DFT results

| Formula | Space group | System | Method | Remark | Result |
|---|---|---|---|---|---|
| MgScCrS4 | Imma | - | r²SCAN | - | largest local magnetic moment (spin contribution) 2.908 μ_B |
| Hg6ZnSe3Te4 | Cm | neutral Se interstitial, 42-atom cell, from the pure elements | r²SCAN | doubtful: it includes the strain energy of another functional's geometry | E$_{form}$ 1.10 eV |
| PdSiSe$_{3}$ | C2/m | - | r²SCAN+rVV10 | - | strong-absorption edge at α = 10 × 10⁴ cm⁻¹ 1.796 eV; R at 589 nm 33.50 %; index of refraction n for 589 nm light 3.586; 589 nm extinction coefficient 0.734; index of refraction n for 193 nm light 1.977; 193 nm extinction coefficient 1.658 |
| Ge$_{7}$Si$_{4}$C | Cm | neutral Ge vacancy (site 6 of 7), supercell size: 36 atoms | HSE06 | - | density of states within about 0.4 eV of the Fermi energy 0.168 states/eV per atom |
| GdYNb$_{2}$O$_{8}$ | I-4m2 | - | r²SCAN | - | total magnetic moment per atom 0.58 μ_B/atom |
| Pt$_{2}$Zn$_{3}$Sn$_{2}$ | P6$_{3}$/mmc | neutral antisite Pt on the Zn sublattice (9-fold site), supercell size: 42 atoms, reference: pure elements | WC | doubtful: it includes the strain energy of another functional's geometry | E$_{form}$ 0.39 eV |
| Nb$_{7}$Mn$_{6}$(10-11) surface | R-3m | slab thickness = 12.6 Å | PBEsol | - | theoretical band gap 0.00 eV |
| orthorhombic TlCO2H(001) | Pnna | 8.7 Å film | PBEsol | - | ionization potential 6.18 eV |
| Y$_{2}$Ir$_{3}$Rh | R-3m | - | HSE06 | - | atomic volume 17.6 Å^3/atom |
| CuIrS$_{2}$(001) surface | C2/m | slab thickness = 12.2 Å | BLYP | doubtful: it includes the strain energy of another functional's geometry | E$_{surf}$ 0.56 J m-2 |
| MgIrRhAl | F-43m | - | HSE12s | - | density of states within about 0.4 eV of the Fermi energy 0.228 states/eV per atom |
| In$_{5}$Ga$_{2}$Te$_{5}$Se$_{2}$ | P1 | - | PBEsol | - | length of lattice vector a 4.195 Å; b 4.195 Å; lattice parameter c 24.24 Å |
| Pb$_{5}$S$_{2}$Se$_{3}$(010) surface | Immm | slab thickness = 12.1 Å | PBEsol | - | ionization potential 4.44 eV |
| PtV$_{2}$S$_{6}$ | - | sheet | vdW-DF2 | - | work function φ 5.84 eV |
| MoBiO4 | Pnc2 | neutral Bi-on-Mo antisite, 24-atom cell | LDA | - | density of states within about 0.4 eV of the Fermi energy 0.232 states/eV per atom; total spin moment m$_{s}$ of the cell 0.000 μ_B; largest local magnetic moment (spin contribution) 0.000 μ_B |
| In$_{3}$GaSe$_{4}$ | Pm | sheet, 2 monolayers | SevenNet-0+D3(BJ) (machine-learned potential) | - | cleavage energy 0.30 J m-2 |
| TaRuCu$_{2}$(100) surface | I4/mmm | slab thickness = 7.3 Å | PBEsol | - | E$_{surf}$ 2.60 J m-2 |
| BeZn$_{6}$S$_{4}$Te$_{3}$ | Cm | - | HSE06 | - | theoretical largest energy gap near the Fermi level 2.002 eV; theoretical ε(lowest unoccupied) − ε(highest occupied) 2.002 eV |
| FrNa$_{2}$AsS$_{4}$(100) surface | I-42m | slab thickness = 10.8 Å | SCAN+rVV10 | doubtful: it includes the strain energy of another functional's geometry | E$_{surf}$ 0.34 J m-2 |
| Cd$_{3}$ZnTe$_{4}$ | Pmc2$_{1}$ | neutral Te vacancy (site 1 of 4), supercell size: 32 atoms | vdW-DF3-opt1 | - | theoretical largest energy gap near the Fermi level 0.609 eV; theoretical ε(lowest unoccupied) − ε(highest occupied) 0.609 eV |
| orthorhombic Pt$_{3}$Si | - | Au-for-Pt substitution (10-fold site), 8.33% Au substitution | HSE06 | - | density of states within about 0.4 eV of the Fermi energy 0.240 states/eV per atom |
| BaMg$_{2}$MnSe$_{4}$ | P2$_{1}$/m | neutral Se vacancy (next to 4 Mg), supercell size: 32 atoms, reference: pure elements | PBEsol | - | E$_{form}$ 3.48 eV |
| Ca$_{2}$Au$_{3}$InAl$_{4}$ | P-4m2 | neutral antisite In on the Au sublattice (5-fold site), supercell size: 30 atoms | HSE12s | - | density of states within about 0.4 eV of the Fermi energy 0.349 states/eV per atom |
| orthorhombic LaYO$_{3}$(001) surface | Pnma | slab thickness = 11.7 Å | HSE06 | - | EA 1.45 eV |
| hexagonal BaNiO3 | P6_3mc | Mo_Ni defect, 1 in 6 | PBEsol | doubtful | ΔE$_{sub}$ -3.90 eV |
| Sc$_{3}$RuGa$_{2}$Al$_{2}$Zn | Amm2 | - | HSE06 | - | bulk elastic modulus 100 GPa |
| PtZn$_{7}$ | Fm-3m | - | optB88-vdW | - | heat of formation -0.13 eV per atom |
| Hf2GaN | R3m | - | vdW-DF3-opt2 | - | density of states within about 0.4 eV of the Fermi energy 0.345 states/eV per atom |
| Ca$_{4}$AlGa$_{3}$O$_{10}$ | C2 | - | r²SCAN | - | atomic volume 11.9 Å^3/atom |
| ZrSnS$_{2}$Se$_{2}$ | P-1 | Ga-for-Sn substitution, sublattice concentration 1/4 | r²SCAN+D3(BJ) | - | length of lattice vector a 3.672 Å; b 6.548 Å; lattice parameter c 12.70 Å; average bond length at the dopant site (6 nearest neighbors) 2.628 Å; volume change per atom -1.172 % |
| Pd$_{2}$NiTe$_{6}$(10-10) surface | P-31m | slab thickness = 6.0 Å | HSE06 | - | density of states within about 0.2 eV of the Fermi energy 0.454 states/eV per atom |
| KRuPb$_{2}$O$_{6}$(010) surface | P2$_{1}$/c | slab thickness = 6.3 Å | r²SCAN | doubtful | E$_{surf}$ 0.36 J m-2 |